Task: estimate the r²SCAN result for an ordered Hf0.5Zr0.5W2(311) slab (F-43m) (remark: on the second side of (311), with the saddle 0.63 eV below the gas).
Answer: activation barrier E_a for dissociative adsorption of H2(g) calculated with the r2SCAN functional 0 eV

Q: What does r²SCAN give for a CaGd2Ni2Sn7(151) slab (Cmmm) (remark: on (151), nearest to Ni)?
A: The activation barrier E_a for dissociative adsorption of H2(g) calculated with the r2SCAN functional is 0.066 eV.

Task: estimate the r²SCAN result for a LaMnSi2(150) slab (Cmcm) (remark: on (150), nearest to Mn).
Answer: activation barrier E_a for dissociative adsorption of H2(g) calculated with the r2SCAN functional 0.213 eV, r²SCAN co-adsorption energy of adjacent H2 fragments 0.09 eV and DFT-r2SCAN transition-state energy for bond cleavage in H2 0.21 eV

Task: estimate the r²SCAN result for the (0001) surface of Ti2PSe2 (R-3m) (remark: on (0001), next to Se).
Answer: activation barrier E_a for dissociative adsorption of H2(g) calculated with the r2SCAN functional 2.157 eV, r²SCAN co-adsorption energy of adjacent H2 fragments 1.94 eV and DFT-r2SCAN transition-state energy for bond cleavage in H2 2.16 eV